Computed values

LDA gives selenium replacing aluminum (Se_{Al}) (site 1 of 2) in Al₄O₇Sr (C2/c, no. 15) (site fraction 1/8) a calculated energy gap between occupied and unoccupied states of 0.353 eV. PET-MAD-S 1.6 (machine-learned potential) gives the (110) surface of MgNbRuAl (F-43m) (17.7 Å film) a surface energy per unit area of 1.65 J/m^2. B1WC gives Ta substituting for Se in β-InSe (P63/mmc) (1 in 16) a net spin magnetization integrated over the cell of 0.999 Bohr magnetons and a largest local spin magnetic moment μ_spin of 0.371 Bohr magnetons. r²SCAN gives the (100) surface of Hf2ZnSi (P21/m) (9.9 Å film) a surface energy per unit area of 2.14 J/m^2. PBEsol predicts that Ag₃Ca₄MgSr₄ (P1, no. 1) has a DOS near EF (about ±0.4 eV) of 0.890 states/eV per atom. HSEsol predicts that antimony replacing aluminum (Sb_{Al}) (next to 8 Al and 4 Ti) in r-Al₂Ti (site fraction 1/16) has a DOS near EF (about ±0.4 eV) of 0.388 states/eV per atom. HSE06 predicts that Fe₇Ir (100) (I4/mmm, no. 139) (8.0 Å thick layer) has a calculated VBM–CBM gap of 0.00 eV. AM05 predicts that C₂CrFeNa₆O₁₄Si₂ (Pm, no. 6) (remark: not the ground state) has a largest local spin magnetic moment μ_spin of 3.629 Bohr magnetons. HSE06 gives a (100) film of Cd2HgTe3 (about 14 Å thick ({11-20} on the underlying hexagonal axes), with Se for the outermost Te) an EA of 4.17 eV. PBEsol predicts that Fe₃Mn (P6₃/mmc, no. 194) (remark: doubtful) has a magnetic moment of 0.11 μB per atom. v2-sregTM gives AlTa₃ (001) (Cmcm, no. 63) (4.7 Å thick layer) a work function Φ of 4.82 eV. r²SCAN predicts that a neutral missing cesium atom (v_{Cs}) (18-fold site) in Cs₂Ga₃ (Fmmm, no. 69) (30-atom simulation cell, Cs-rich chemical potentials) has a formation enthalpy of 0.45 eV. r2SCAN+D3(BJ) predicts that zirconium replacing molybdenum (Zr_{Mo}) in alpha-B₂Mo (dopant: Zr, 12.5%) has a DOS near EF (about ±0.4 eV) of 0.424 states/eV per atom. HISS gives L12 In₃Yb (111) (7.9 Å thick layer) a work function Φ of 3.76 eV. PBEsol predicts that neutral titanium on the molybdenum site (Ti_{Mo}) in MoSi₃Ti₄ (Cmmm, no. 65) (32-atom simulation cell, with respect to the elemental phases) has a formation enthalpy of -0.18 eV. PET-MAD-S 1.6 (machine-learned potential) predicts that InMg₂NaSe₄ (100) (I4̄2m, no. 121) (15.6 Å thick layer) has a surface energy per unit area of 0.66 J/m^2.